{"formula": "Sc₂As", "sg": "P6̄2m", "xc": "DFT (r2SCAN)", "width of the photon-energy range with hyperbolic dispersion [eV]": 0.00, "absorptive part ε_2 of the interband dielectric function averaged from 800 to 2500 nm": 25}
{"formula": "Ca₂Pd₄GeAs₃", "sg": "P4̄m2", "xc": "DFT (r2SCAN)", "width of the photon-energy range with hyperbolic dispersion [eV]": 0.00, "absorptive part ε_2 of the interband dielectric function averaged from 800 to 2500 nm": 34}